r2SCAN+rVV10 predicts that PCl3 on the bare p(2×2)-reconstructed Ge(100) surface with buckled dimers (not dissociated, surface concentration 0.78E14 cm-2) (remark: at best metastable, as a reacted form is lower in r2SCAN+rVV10) has a deformation energy of the surface of 0.07 eV, a deformation energy of the adsorbate of 0.07 eV, an interaction energy of the deformed adsorbate and surface of -1.09 eV, a nonlocal dispersion term of the adsorption energy of -0.33 eV, a zero-point energy change on adsorption of 0.03 eV and a highest harmonic wavenumber of the adsorbate of 514 cm-1.
r2SCAN+rVV10 gives HCl on a GaN(0001) slab with OH on three out of four top Ga atoms and H2O on the others (not dissociated, surface concentration 0.95E14 cm-2) (remark: the slab has an unscreened polarization field; the surface is metastable, as it has a lower form; at best metastable, as a reacted form is lower in r2SCAN+rVV10) a deformation energy of the surface of 0.19 eV, a deformation energy of the adsorbate of 0.15 eV, an interaction energy of the deformed adsorbate and surface of -0.81 eV, a nonlocal dispersion term of the adsorption energy of -0.12 eV, a zero-point energy change on adsorption of 0.05 eV and a highest harmonic wavenumber of the adsorbate of 1658 cm-1.
r2SCAN+rVV10 gives MeOH adsorbed on Ru(0001), with a full layer of H in fcc hollows (not dissociated, surface concentration 0.99E14 cm-2) a deformation energy of the surface of 0.02 eV, a deformation energy of the adsorbate of 0.00 eV, an interaction energy of the deformed adsorbate and surface of -0.33 eV, a nonlocal dispersion term of the adsorption energy of -0.20 eV, a zero-point energy change on adsorption of 0.03 eV and a highest harmonic wavenumber of the adsorbate of 3780 cm-1.
r2SCAN+rVV10 gives HF adsorbed on the bare (111) surface of Si in a (2×2) adatom plus rest-atom reconstruction (not dissociated, surface concentration 0.65E14 cm-2) (remark: at best metastable, as a reacted form is lower in r2SCAN+rVV10) a deformation energy of the surface of 0.02 eV, a deformation energy of the adsorbate of 0.04 eV, an interaction energy of the deformed adsorbate and surface of -0.46 eV, a nonlocal dispersion term of the adsorption energy of -0.05 eV, a zero-point energy change on adsorption of 0.04 eV and a highest harmonic wavenumber of the adsorbate of 3299 cm-1.
r2SCAN+rVV10 predicts that CH3COOH/MgO(100) (clean surface) (not dissociated, surface concentration 0.71E14 cm-2) (remark: at best metastable, as a reacted form is lower in r2SCAN+rVV10) has a deformation energy of the surface of 0.10 eV, a deformation energy of the adsorbate of 0.03 eV, an interaction energy of the deformed adsorbate and surface of -0.75 eV and a nonlocal dispersion term of the adsorption energy of -0.20 eV.
r2SCAN+rVV10 gives adsorbed SiHCl3 on the clean p(2×2)-reconstructed Si0.5Ge0.5(100) surface with buckled dimers (not dissociated, surface concentration 0.82E14 cm-2) (remark: one random arrangement of the alloy; at best metastable, as a reacted form is lower in r2SCAN+rVV10) a deformation energy of the surface of 0.02 eV, a deformation energy of the adsorbate of 0.03 eV, an interaction energy of the deformed adsorbate and surface of -0.50 eV, a nonlocal dispersion term of the adsorption energy of -0.32 eV, a zero-point energy change on adsorption of 0.01 eV and a highest harmonic wavenumber of the adsorbate of 2288 cm-1.
r2SCAN+rVV10 predicts that AlMe2Cl adsorbed on α-cristobalite SiO2(101) with 4.9 NH2 per nm² (not dissociated, surface concentration 0.61E14 cm-2) (remark: the surface is metastable, as it has a lower form) has a deformation energy of the surface of 0.36 eV, a deformation energy of the adsorbate of 0.43 eV, an interaction energy of the deformed adsorbate and surface of -2.59 eV and a nonlocal dispersion term of the adsorption energy of -0.28 eV.
r2SCAN+rVV10 gives clean beta-phase Ga2O3(010) substrate after SiH3(NiPr2) adsorption (not dissociated, surface concentration 0.73E14 cm-2) (remark: partly dissociated, with a bond stretched by over 18%; the surface is metastable, as it has a lower form; at best metastable, as a reacted form is lower in r2SCAN+rVV10) a deformation energy of the surface of 1.69 eV, a deformation energy of the adsorbate of 3.89 eV, an interaction energy of the deformed adsorbate and surface of -7.48 eV and a nonlocal dispersion term of the adsorption energy of -0.64 eV.
r2SCAN+rVV10 gives hexafluoroacetylacetone (enol) adsorbed on bare Ir(111) (not dissociated, surface concentration 0.98E14 cm-2) a deformation energy of the surface of 0.46 eV, a deformation energy of the adsorbate of 2.64 eV, an interaction energy of the deformed adsorbate and surface of -5.15 eV and a nonlocal dispersion term of the adsorption energy of -0.94 eV.
r2SCAN+rVV10 predicts that ZrCp(NMe2)3 adsorbed on hydroxylated α-Al2O3(0001), with 15.3 bridging OH per nm² (not dissociated, surface concentration 0.73E14 cm-2) has a deformation energy of the surface of 0.05 eV, a deformation energy of the adsorbate of 0.19 eV, an interaction energy of the deformed adsorbate and surface of -1.36 eV and a nonlocal dispersion term of the adsorption energy of -0.74 eV.
r2SCAN+rVV10 predicts that MoF6 adsorbed on the (0001) face of β-Si3N4 carrying 6.0 × 10¹⁴ cm⁻² NH2 and 6.0 × 10¹⁴ cm⁻² NH (not dissociated, surface concentration 0.67E14 cm-2) (remark: the gap nearly closes, so it's sensitive to the cell and method; at best metastable, as a reacted form is lower in r2SCAN+rVV10) has a deformation energy of the surface of 0.53 eV, a deformation energy of the adsorbate of 1.11 eV, an interaction energy of the deformed adsorbate and surface of -2.73 eV and a nonlocal dispersion term of the adsorption energy of -0.34 eV.
r2SCAN+rVV10 predicts that SiH2I2(ads) on freestanding ML-MoS2 (not dissociated, surface concentration 0.72E14 cm-2) has a deformation energy of the surface of 0.00 eV, a deformation energy of the adsorbate of 0.00 eV, an interaction energy of the deformed adsorbate and surface of -0.43 eV, a nonlocal dispersion term of the adsorption energy of -0.33 eV, a zero-point energy change on adsorption of 0.01 eV and a highest harmonic wavenumber of the adsorbate of 2260 cm-1.
r2SCAN+rVV10 predicts that HI bound to hydroxylated monoclinic ZrO2(-111), areal density of bridging OH 4.5/nm² (not dissociated, surface concentration 0.75E14 cm-2) (remark: at best metastable, as a reacted form is lower in r2SCAN+rVV10) has a deformation energy of the surface of 0.03 eV, a deformation energy of the adsorbate of 0.00 eV, an interaction energy of the deformed adsorbate and surface of -0.52 eV, a nonlocal dispersion term of the adsorption energy of -0.22 eV, a zero-point energy change on adsorption of 0.04 eV and a highest harmonic wavenumber of the adsorbate of 2271 cm-1.
r2SCAN+rVV10 gives Ga(NMe2)3 adsorbed on bare bixbyite In2O3(111) (not dissociated, surface concentration 0.56E14 cm-2) (remark: the gap nearly closes, so it's sensitive to the cell and method) a deformation energy of the surface of 0.59 eV, a deformation energy of the adsorbate of 1.45 eV, an interaction energy of the deformed adsorbate and surface of -5.60 eV and a nonlocal dispersion term of the adsorption energy of -0.84 eV.
r2SCAN+rVV10 gives SiCl4 on chlorinated r-TiO2(110) with terminal and bridging Cl densities of 2.6 and 2.6 nm⁻² (not dissociated, surface concentration 0.87E14 cm-2) a deformation energy of the surface of 0.02 eV, a deformation energy of the adsorbate of 0.03 eV, an interaction energy of the deformed adsorbate and surface of -0.60 eV, a nonlocal dispersion term of the adsorption energy of -0.39 eV, a zero-point energy change on adsorption of 0.01 eV and a highest harmonic wavenumber of the adsorbate of 629 cm-1.
r2SCAN+rVV10 gives TMA on the clean Al(111) surface (not dissociated, surface concentration 0.91E14 cm-2) a deformation energy of the surface of 0.00 eV, a deformation energy of the adsorbate of 0.41 eV, an interaction energy of the deformed adsorbate and surface of -1.09 eV and a nonlocal dispersion term of the adsorption energy of -0.33 eV.
r2SCAN+rVV10 gives O adatom on clean amorphous HfO2 (surface concentration 0.84E14 cm-2) (remark: one small patch, and a learned potential made the glass) a deformation energy of the surface of 0.93 eV, an interaction energy of the deformed adsorbate and surface of -3.78 eV, a nonlocal dispersion term of the adsorption energy of -0.12 eV, a zero-point energy change on adsorption of 0.08 eV and a highest harmonic wavenumber of the adsorbate of 893 cm-1.
r2SCAN+rVV10 predicts that AlMe3 adsorbed on amorphous InGaZnO4 with 6.9 OH per nm² (not dissociated, surface concentration 0.86E14 cm-2) (remark: one small patch, and a learned potential made the glass; the surface is metastable, as it has a lower form; at best metastable, as a reacted form is lower in r2SCAN+rVV10) has a deformation energy of the surface of 0.26 eV, a deformation energy of the adsorbate of 0.38 eV, an interaction energy of the deformed adsorbate and surface of -2.49 eV and a nonlocal dispersion term of the adsorption energy of -0.29 eV.
r2SCAN+rVV10 gives H2O adsorbed on the clean TiC(100) surface (not dissociated, surface concentration 0.82E14 cm-2) a deformation energy of the surface of 0.05 eV, a deformation energy of the adsorbate of 0.00 eV, an interaction energy of the deformed adsorbate and surface of -0.76 eV, a nonlocal dispersion term of the adsorption energy of -0.12 eV, a zero-point energy change on adsorption of 0.09 eV and a highest harmonic wavenumber of the adsorbate of 3781 cm-1.
r2SCAN+rVV10 predicts that pyridine adsorbed on bare cubic TaN(100), distorted (coverage 0.65 per nm², intact) (remark: the thin slab distorts; the surface is metastable, as it has a lower form) has a deformation energy of the surface of 0.96 eV, a deformation energy of the adsorbate of 1.84 eV, an interaction energy of the deformed adsorbate and surface of -5.31 eV and a nonlocal dispersion term of the adsorption energy of -0.63 eV.
r2SCAN+rVV10 gives OH adsorbate on the clean (110) face of rutile-structured SnO2 (not dissociated, surface concentration 0.78E14 cm-2) a deformation energy of the surface of 0.71 eV, a deformation energy of the adsorbate of 0.00 eV, an interaction energy of the deformed adsorbate and surface of -2.43 eV, a nonlocal dispersion term of the adsorption energy of -0.14 eV, a zero-point energy change on adsorption of 0.13 eV and a highest harmonic wavenumber of the adsorbate of 3770 cm-1.
r2SCAN+rVV10 gives CF2 adsorbed on the fluorinated wurtzite ZnO(10-10) surface with a surface F density of 11.9 nm⁻² (not dissociated, surface concentration 0.75E14 cm-2) (remark: the surface is metastable, as it has a lower form; at best metastable, as a reacted form is lower in r2SCAN+rVV10; a bond of the surface opens) a deformation energy of the surface of 2.40 eV, a deformation energy of the adsorbate of 0.31 eV, an interaction energy of the deformed adsorbate and surface of -4.71 eV, a nonlocal dispersion term of the adsorption energy of -0.26 eV, a zero-point energy change on adsorption of 0.10 eV and a highest harmonic wavenumber of the adsorbate of 1075 cm-1.
r2SCAN+rVV10 gives HNCO on clean Cu(111) (not dissociated, surface concentration 1.14E14 cm-2) a deformation energy of the surface of 0.12 eV, a deformation energy of the adsorbate of 3.12 eV, an interaction energy of the deformed adsorbate and surface of -3.69 eV, a nonlocal dispersion term of the adsorption energy of -0.25 eV, a zero-point energy change on adsorption of 0.04 eV and a highest harmonic wavenumber of the adsorbate of 3370 cm-1.
r2SCAN+rVV10 gives BuOH adsorbed on TiN(111), with a full layer of O in the places of the next N (not dissociated, surface concentration 1.08E14 cm-2) (remark: an idealized termination; a bond of the surface opens) a deformation energy of the surface of 1.40 eV, a deformation energy of the adsorbate of 0.08 eV, an interaction energy of the deformed adsorbate and surface of -2.22 eV and a nonlocal dispersion term of the adsorption energy of -0.29 eV.